We ran MACE-MPA-0 (machine-learned potential) on GaSi2Y (P4/mmm, no. 123) and found that its stiffness matrix element C44 is 42.85 GPa, its ν (Hill average) is 0.335, its longitudinal acoustic velocity (polycrystalline average) is 5.154 km s⁻¹, its shear sound speed (polycrystalline) is 2.565 km s⁻¹ and its Θ_D (elastic) is 324.1 K.
We ran MACE-MPA-0 (machine-learned potential) on CaAg4P2 (Cmmm) (at 10 GPa) and found that its lowest zone-center optical phonon frequency (negative if imaginary) is 83.71 cm⁻¹.
We ran DFT (r2SCAN) on Cd5O6Zn (R32, no. 155) and found that its mass density is 6.824 g/cm^3, its average nearest-neighbour interatomic distance is 2.135 Å, its cell parameter a is 6.558 Å, its lattice parameter c is 14.18 Å, its mean separation ⟨d⟩ between cadmium and its 5 closest neighbors is 2.279 Å and its mean separation ⟨d⟩ between zinc and its 5 closest neighbors is 2.162 Å.
When CdFeRhSc (F-43m, no. 216) is calculated with PET-OMat-S (machine-learned potential) (remark: without LO-TO splitting), the maximum zone-center phonon frequency (no LO-TO splitting) is 206 cm⁻¹.